DFT results

Task: estimate the DFT (r2SCAN) result for YSc4Zr (Amm2).
Answer: highest Γ-point phonon frequency without LO–TO splitting 216 cm^-1, minimum optical vibrational frequency 77 cm^-1 and root-mean-square vibrational frequency 139 cm^-1

Task: estimate the DFT (r2SCAN) result for Al23B50 (P-1).
Answer: highest Γ-point phonon frequency without LO–TO splitting 1001 cm^-1, minimum optical vibrational frequency 175 cm^-1 and root-mean-square vibrational frequency 590 cm^-1

Q: What does DFT (r2SCAN) give for CaPt2Ge2 (P4/nmm)?
A: The highest Γ-point phonon frequency without LO–TO splitting is 233 cm^-1, the minimum optical vibrational frequency is 43 cm^-1 and the in-phase vibration frequency of Ca and its periodic replicas is 147.4 cm^-1.